Simulation summary

DFT (PBEsol) run on Ti₃Fe₂Pd intermetallic [P4/mmm, tetragonal] finished: minimum optical phonon frequency ω_min at the Γ point (imaginary modes negative) = 73.38 1/cm
hybrid DFT (HSE06) run on MgFe4Sn6 [I-42m], (001) surface, 9.5 Å film finished: WF = 4.41 eV